First-principles data

At the r2SCAN+rVV10 level, the band of the antisymmetric C-H stretch of CH3 bonded to C (6 modes per cell) at the reacting site before the step O-SiH2(NHtBu)* + H2O → O-SiH2(OH)* + tBuNH2 (earlier: SiH2(NHtBu)2 binds at O-H and loses NHtBu as tBuNH2) on InGaZnO4 (amorphous, surface OH: 6.9 nm⁻²) (in-plane cell area of 1.2 nm²) (remark: one small patch, and a learned potential made the glass) shows an average bond length for the stretching mode of 1.094 Å and a bond-parallel Cartesian force constant k∥ between the two bonded atoms of 29.6 eV/Å². At the PBEsol on HSE06 geometries level, an oxygen-for-arsenic substitution paired with a silicon-for-arsenic substitution in zincblende GaAs (charge -1, spin 1/2, about C1 symmetry, nucleus: As with 4 Ga at 2.44 to 2.47 Å, 2.47 Å from the atom with the most spin) (remark: this charge is never the stable one; the sign means little, as η is near 1) shows a CQ(⁷⁵As) of -18.3 MHz. At the r2SCAN+rVV10 level, the reaction ZnEt2 → ZnEt* + Et* (dissociative adsorption) on bare Cu2O(111) (in-plane supercell area of 1.24 nm²) (remark: the reference surface relaxed to a lower form) shows a highest occupied level of the slab relative to the vacuum level before the reaction of -5.05 eV, an E_LUMO of the slab vs. vacuum (before the step) of -4.19 eV and an out-of-plane dipole moment change per cell from the starting surface to the transition state (outward positive) of 0.46 e Å. At the r2SCAN+rVV10 level, Zr/Pd(111) (single adatom, B step, triangular microfacet) (remark: this method missed its lab check on barriers; the adatom is metastable, as it's lower once it enters or rearranges the surface; the slab's magnetism may be an artefact) shows a diffusion barrier for hopping along the lower step edge of 0.437 eV.